Relaxed structures from a DFT study of F on O's site next to a vacancy of Si in Si2N2O (Cmc21)

They can include metastable forms, forms that only their symmetry keeps from distorting, and reference structures, such as a clean host or a free molecule. Many lattices were held, and may come from another functional. Learned potentials proposed many of the starting structures, and made any amorphous part.

A supercell with the defect (1 F, 32 N, 15 O and 31 Si atoms, charge -2, net moment 1 μB), relaxed in r2SCAN:
79
Lattice="8.8847 5.501 0 4.4423 -8.2515 4.8559 4.4423 2.7505 -9.7118" pbc="T T T"
Si 10.436 4.655 -7.375
Si 7.33 -0.802 -7.258
Si 6.005 1.936 -7.276
O 4.437 1.592 -7.051
O 8.873 4.316 -6.898
N 11.377 3.427 -6.563
N 6.93 0.702 -6.509
N 10.865 0.675 -6.535
N 6.348 3.458 -6.532
N 15.28 3.456 -6.528
N 10.834 6.162 -6.519
Si 6.019 -1.917 -4.851
Si 11.76 -1.883 -4.869
Si 10.453 0.831 -4.884
Si 16.213 0.826 -4.854
Si 11.747 3.564 -4.906
Si 10.47 6.3 -4.865
Si 7.303 0.838 -4.821
Si 5.985 3.588 -4.848
O 13.282 -1.381 -4.714
O 8.909 -4.331 -4.599
O 8.881 1.188 -4.632
O 13.324 3.9 -4.618
N 6.39 -3.435 -4.111
N 11.431 -3.415 -4.096
N 6.978 -0.702 -4.1
N 10.78 -0.681 -4.102
N 15.827 -0.67 -4.114
N 6.353 2.081 -4.093
N 11.377 2.066 -4.109
N 10.832 4.796 -4.099
Si 6.011 -3.591 -2.435
Si 11.786 -3.575 -2.408
Si 7.333 -0.854 -2.38
Si 16.176 -0.859 -2.446
Si 10.443 -0.836 -2.425
Si 6.021 1.946 -2.371
Si 11.748 1.921 -2.443
Si 10.456 4.663 -2.429
O 8.901 -1.251 -2.176
O 4.439 1.603 -2.15
O 13.317 1.569 -2.205
O 8.88 4.345 -2.195
N 7.044 0.714 -1.866
N 6.93 -4.843 -1.682
N 6.366 -2.095 -1.69
N 11.412 -2.048 -1.673
N 1.95 0.669 -1.666
N 10.82 0.683 -1.67
N 11.381 3.424 -1.666
N 6.338 3.489 -1.687
Si 7.277 -4.696 -0.002
Si 2.914 -1.906 0.001
Si 6.068 -1.911 0.014
Si 11.766 -1.919 0.003
Si 1.601 0.841 0.011
Si 10.526 0.844 0.012
Si 5.959 3.566 0.019
O 8.851 -4.333 0.246
O 4.468 -1.564 0.217
O 13.339 -1.602 0.271
F 9.028 1.253 0.302
N 6.281 -3.517 0.726
N 7.084 -0.848 0.707
N 6.158 2.12 0.733
N 6.963 -6.22 0.756
N 11.368 -3.421 0.753
N 1.962 -0.676 0.763
N 10.844 -0.669 0.762
N 11.461 2.078 0.764
Si 7.338 -0.811 2.321
Si 7.318 -6.334 2.434
Si 6.015 -3.568 2.419
Si 11.74 -3.57 2.434
Si 10.459 -0.811 2.442
O 4.445 -3.878 2.746
O 8.91 -1.123 2.748
N 6.906 -4.837 3.18
N 11.429 -2.037 3.174

A supercell with the defect (1 F, 32 N, 15 O and 31 Si atoms, charge -2, net moment 1 μB), relaxed in HSE06:
79
Lattice="8.8847 5.501 0 4.4423 -8.2515 4.8559 4.4423 2.7505 -9.7118" pbc="T T T"
Si 10.443 4.656 -7.374
Si 7.327 -0.8 -7.253
Si 6.007 1.937 -7.274
O 4.437 1.609 -7.062
O 8.875 4.333 -6.909
N 11.366 3.421 -6.554
N 6.918 0.699 -6.502
N 10.876 0.668 -6.523
N 6.358 3.455 -6.529
N 15.289 3.453 -6.521
N 10.847 6.157 -6.511
Si 11.757 -1.887 -4.866
Si 10.455 0.827 -4.879
Si 16.213 0.826 -4.85
Si 5.985 3.589 -4.85
Si 11.744 3.559 -4.902
Si 10.473 6.295 -4.862
Si 6.019 -1.92 -4.847
Si 7.301 0.837 -4.818
O 13.282 -1.4 -4.721
O 8.91 -4.348 -4.606
O 8.88 1.169 -4.635
O 13.324 3.88 -4.622
N 6.405 -3.429 -4.102
N 11.422 -3.414 -4.09
N 6.964 -0.697 -4.092
N 10.791 -0.68 -4.094
N 15.816 -0.664 -4.108
N 6.36 2.087 -4.094
N 11.365 2.068 -4.101
N 10.844 4.797 -4.091
Si 6.015 -3.589 -2.43
Si 11.786 -3.574 -2.406
Si 7.334 -0.864 -2.382
Si 16.174 -0.859 -2.443
Si 10.45 -0.835 -2.421
Si 11.748 1.923 -2.44
Si 6.011 1.964 -2.381
Si 10.458 4.663 -2.426
O 8.904 -1.231 -2.179
O 4.436 1.622 -2.16
O 13.319 1.589 -2.217
O 8.879 4.361 -2.205
N 7.036 0.719 -1.897
N 6.919 -4.847 -1.675
N 6.38 -2.099 -1.679
N 11.402 -2.054 -1.666
N 1.96 0.664 -1.659
N 10.84 0.677 -1.664
N 11.369 3.418 -1.659
N 6.346 3.489 -1.68
Si 7.273 -4.7 0.002
Si 2.913 -1.909 0.004
Si 6.074 -1.913 0.028
Si 11.766 -1.922 0.007
Si 1.604 0.838 0.015
Si 10.536 0.842 0.014
Si 5.962 3.564 0.026
O 8.85 -4.351 0.237
O 4.468 -1.588 0.206
O 13.34 -1.622 0.264
F 9.035 1.239 0.278
N 6.29 -3.518 0.735
N 7.062 -0.831 0.717
N 6.18 2.124 0.739
N 6.952 -6.22 0.763
N 11.356 -3.417 0.758
N 1.973 -0.674 0.77
N 10.858 -0.666 0.768
N 11.451 2.081 0.773
Si 7.331 -0.812 2.322
Si 7.311 -6.333 2.437
Si 6.016 -3.567 2.425
Si 11.739 -3.565 2.436
Si 10.458 -0.809 2.445
O 4.444 -3.861 2.741
O 8.909 -1.109 2.737
N 6.892 -4.843 3.188
N 11.42 -2.038 3.18

A supercell with the defect (1 F, 32 N, 15 O and 31 Si atoms, charge -2, net moment 1 μB), relaxed in PBEsol:
79
Lattice="8.8847 5.501 0 4.4423 -8.2515 4.8559 4.4423 2.7505 -9.7118" pbc="T T T"
Si 10.421 4.663 -7.38
Si 7.334 -0.804 -7.267
Si 6.003 1.934 -7.279
O 4.438 1.56 -7.034
O 8.87 4.295 -6.872
N 10.85 0.687 -6.552
N 11.386 3.435 -6.581
N 6.947 0.706 -6.52
N 6.333 3.463 -6.539
N 15.266 3.457 -6.545
N 10.818 6.168 -6.528
Si 6.016 -1.914 -4.861
Si 11.769 -1.871 -4.872
Si 10.447 0.841 -4.89
Si 16.217 0.827 -4.862
Si 11.75 3.575 -4.914
Si 10.464 6.313 -4.867
Si 7.303 0.84 -4.821
Si 5.986 3.586 -4.844
O 13.287 -1.339 -4.701
O 8.907 -4.297 -4.584
O 8.88 1.224 -4.624
O 13.323 3.933 -4.614
N 6.365 -3.444 -4.129
N 11.445 -3.41 -4.104
N 6.997 -0.712 -4.12
N 10.766 -0.677 -4.114
N 15.846 -0.68 -4.127
N 6.34 2.074 -4.093
N 11.389 2.07 -4.121
N 10.819 4.8 -4.11
Si 16.182 -0.862 -2.453
Si 5.999 -3.599 -2.448
Si 11.786 -3.574 -2.409
Si 7.328 -0.837 -2.389
Si 10.423 -0.841 -2.432
Si 6.043 1.908 -2.352
Si 11.745 1.916 -2.447
Si 10.455 4.664 -2.434
O 8.891 -1.302 -2.178
O 13.309 1.524 -2.191
O 8.883 4.313 -2.178
O 4.446 1.568 -2.135
N 7.065 0.701 -1.813
N 6.946 -4.836 -1.696
N 6.334 -2.089 -1.716
N 11.424 -2.038 -1.685
N 1.936 0.679 -1.677
N 10.781 0.693 -1.681
N 11.403 3.431 -1.677
N 6.325 3.484 -1.696
Si 7.289 -4.686 -0.013
Si 2.917 -1.895 -0.003
Si 6.053 -1.905 -0.016
Si 11.768 -1.912 -0.002
Si 1.597 0.854 0.006
Si 10.502 0.854 0.01
Si 5.954 3.565 0.012
O 4.471 -1.516 0.244
O 8.855 -4.297 0.262
O 13.337 -1.564 0.289
F 9.007 1.273 0.348
N 6.976 -6.212 0.746
N 6.277 -3.501 0.71
N 11.387 -3.423 0.743
N 7.142 -0.881 0.679
N 10.822 -0.67 0.748
N 6.125 2.1 0.716
N 11.472 2.079 0.748
N 1.947 -0.672 0.753
Si 7.345 -0.809 2.326
Si 7.334 -6.335 2.429
Si 6.015 -3.568 2.411
Si 11.745 -3.582 2.43
Si 10.458 -0.819 2.435
O 4.449 -3.908 2.748
O 8.908 -1.151 2.765
N 6.927 -4.827 3.168
N 11.444 -2.038 3.16

A supercell with the defect (1 F, 32 N, 15 O and 31 Si atoms, charge -2, net moment 1 μB), relaxed in RPBE:
79
Lattice="8.8847 5.501 0 4.4423 -8.2515 4.8559 4.4423 2.7505 -9.7118" pbc="T T T"
Si 10.415 4.653 -7.389
Si 7.341 -0.816 -7.269
Si 5.998 1.925 -7.28
O 4.439 1.51 -7.017
O 8.868 4.248 -6.867
N 10.819 0.687 -6.562
N 11.408 3.438 -6.595
N 15.237 3.462 -6.555
N 6.974 0.709 -6.53
N 6.308 3.467 -6.546
N 10.792 6.173 -6.537
Si 6.007 -1.904 -4.863
Si 11.775 -1.864 -4.871
Si 10.439 0.848 -4.892
Si 16.219 0.835 -4.862
Si 11.751 3.583 -4.919
Si 10.454 6.322 -4.869
Si 7.308 0.848 -4.823
Si 5.978 3.595 -4.845
O 13.287 -1.3 -4.676
O 8.903 -4.25 -4.569
O 8.879 1.271 -4.606
O 13.318 3.984 -4.601
N 11.462 -3.414 -4.111
N 7.016 -0.715 -4.129
N 10.741 -0.682 -4.122
N 15.87 -0.687 -4.134
N 6.315 2.07 -4.101
N 11.412 2.066 -4.13
N 15.224 2.054 -4.136
N 10.788 4.795 -4.12
Si 16.188 -0.87 -2.452
Si 5.992 -3.604 -2.447
Si 11.789 -3.583 -2.41
Si 7.331 -0.844 -2.39
Si 10.414 -0.849 -2.433
Si 6.039 1.898 -2.352
Si 11.75 1.906 -2.449
Si 10.447 4.653 -2.435
O 8.888 -1.347 -2.163
O 13.308 1.476 -2.175
O 8.881 4.262 -2.159
O 4.45 1.504 -2.12
N 7.106 0.714 -1.826
N 6.971 -4.83 -1.703
N 6.305 -2.079 -1.722
N 11.444 -2.034 -1.692
N 1.91 0.682 -1.686
N 10.753 0.698 -1.689
N 11.429 3.436 -1.686
N 6.298 3.485 -1.703
Si 7.293 -4.678 -0.011
Si 2.926 -1.886 -0.003
Si 6.051 -1.896 -0.01
Si 11.768 -1.9 -0.002
Si 1.588 0.861 0.005
Si 10.49 0.869 0.008
Si 5.948 3.568 0.015
O 8.853 -4.25 0.28
O 4.473 -1.463 0.266
O 13.333 -1.512 0.303
F 9.008 1.351 0.357
N 7.001 -6.218 0.738
N 6.249 -3.509 0.703
N 11.408 -3.426 0.736
N 7.175 -0.892 0.668
N 1.922 -0.678 0.744
N 10.788 -0.67 0.739
N 6.099 2.089 0.702
N 11.504 2.073 0.738
Si 7.348 -0.823 2.322
Si 7.344 -6.348 2.428
Si 6.008 -3.584 2.411
Si 11.747 -3.592 2.432
Si 10.447 -0.827 2.434
O 4.448 -3.969 2.767
O 8.905 -1.203 2.782
N 6.96 -4.825 3.159
N 11.465 -2.034 3.152
